Crystal; Space group; Case; Method; Vacuum work function [eV]
(100)-oriented TiRhSi surface; Pnma; outermost layer Ti, subsurface Rh; r2SCAN meta-GGA; 3.35
(011)-oriented Cr8P5 surface; Amm2; outermost layer CrP, subsurface P; r2SCAN meta-GGA; 4.53
(0001)-oriented LaZnSn surface; P6_3/mmc; outermost layer half a layer of La, subsurface Sn; r2SCAN meta-GGA; 1.75
(010)-oriented CrFe3Al2 surface; Cmmm; outermost layer Fe2Al2, subsurface CrFe2Al; r2SCAN meta-GGA; 4.65
C15 LuRh2; Fd-3m; (100) surface, ending in Lu over 2 Rh; r2SCAN meta-GGA; 3.33
(001)-oriented SrCaCuSi3 surface; Fmmm; outermost layer 2 Ca, subsurface CuSi; r2SCAN meta-GGA; 2.86
(101)-oriented La16Ni8O33 surface; I-4; outermost layer 3 O, subsurface O and La; r2SCAN meta-GGA; 2.87
BiIn2S4; Imma; (101) surface, ending in In over 4 S; r2SCAN+rVV10; 5.31
(111)-oriented Sr2BiIrO6 surface; P2_1/c; outermost layer O, subsurface O; r2SCAN meta-GGA; 4.21
(110)-oriented cubic Laves phase LaRh2 surface; -; outermost layer LaRh, subsurface Rh; r2SCAN meta-GGA; 2.93
(001)-oriented GdCuAs2 surface; P4/nmm; outermost layer Gd, subsurface As; r2SCAN meta-GGA; 2.98
(111)-oriented Ta8CN7 surface; Fm-3m; outermost layer 4 N, subsurface 4 Ta; r2SCAN meta-GGA; 5.47